Calculated properties

PBE run on CoCl2, 2D form, ε_xx = +4%, other strain components zero, x ∥ shortest lattice vector finished: net magnetic moment μ = 1.00 Bohr magnetons per atom
PW91 run on MnCuKS2 (I-4m2) finished: net magnetic moment μ = 1.00 Bohr magnetons per atom
PBE+U run on VMn2BiO7 (Cm), +2% (001) biaxial strain finished: net magnetic moment μ = 0.73 Bohr magnetons per atom
PBE run on Co2RhRu (Cm), +2% (010) biaxial strain finished: net magnetic moment μ = 0.83 Bohr magnetons per atom
WC run on Ni (Fm-3m) finished: net magnetic moment μ = 0.64 Bohr magnetons per atom [measured: saturation moment per atom 0.604 μB (extrapolated to 0 K)]
r2SCAN run on VAu4 (I4/m) finished: net magnetic moment μ = 0.45 Bohr magnetons per atom [measured: saturation moment per atom 0.2 μB (0 K, approximate value, ordered alloy)]
HSE06 run on rhombohedral double perovskite IrLaBa2O6, -1.2% (0001) biaxial strain finished: net magnetic moment μ = 0.20 Bohr magnetons per atom
PBE run on CoNiIn (P3m1), +3% biaxial strain in the (0001) plane, other dimensions held finished: net magnetic moment μ = 0.43 Bohr magnetons per atom
PBE+U run on Pb4V4O13 (P1) finished: net magnetic moment μ = 0.00 Bohr magnetons per atom
rev-vdW-DF2 run on NbMnS4 (Amm2), +0.8% (100) biaxial strain finished: net magnetic moment μ = 0.00 Bohr magnetons per atom
PBEsol run on Ni20B6Sn3 (Fm-3m), -1.5% uniaxial deformation along [111] (remark: doubtful) finished: net magnetic moment μ = 0.03 Bohr magnetons per atom
LAK run on MnPtCo2 (Pmmm) (remark: not the ground state) finished: net magnetic moment μ = 1.91 Bohr magnetons per atom
PBE+U run on Zn2FeAs2O8 (P2_1/c) finished: net magnetic moment μ = 0.00 Bohr magnetons per atom
PBE run on CoRh (P-6m2), -2.4% (10-10) biaxial strain finished: net magnetic moment μ = 1.17 Bohr magnetons per atom
PBEsol run on SnMn3C (Pm-3m), (111) biaxial strain, ε_∥ = +2.4%, ε_⊥ = 0 finished: net magnetic moment μ = 0.65 Bohr magnetons per atom [measured: unstrained SnMn3C (perovskite, Pm-3m): saturation moment per atom 0.42 μB (ferromagnetic, per Mn atom)]
r2SCAN run on Rb3Mn2VO6 (P-1) finished: net magnetic moment μ = 0.00 Bohr magnetons per atom
PBEsol+U run on ZnCoTe2 (P-4m2), +1.5% (001) biaxial strain finished: net magnetic moment μ = 0.00 Bohr magnetons per atom
LDA run on ordered Ru3Ge0.5Si0.5 (P4/mmm) finished: net magnetic moment μ = 0.00 Bohr magnetons per atom
PBE run on SnRuSr2O6 (I4/m), at 10 GPa finished: net magnetic moment μ = 0.20 Bohr magnetons per atom
PBEsol run on PdCo3 (R-3m), -3% (0001) biaxial strain finished: net magnetic moment μ = 1.32 Bohr magnetons per atom
PBE run on VLuB4 (Pbam) finished: net magnetic moment μ = 0.00 Bohr magnetons per atom
PBEsol run on NiPt7 (P2/m) finished: net magnetic moment μ = 0.19 Bohr magnetons per atom
rev-vdW-DF2 run on NbVSe4 (P-6m2) finished: net magnetic moment μ = 0.15 Bohr magnetons per atom
PBE run on ReSTe (P-6m2), at 8 GPa finished: net magnetic moment μ = 0.07 Bohr magnetons per atom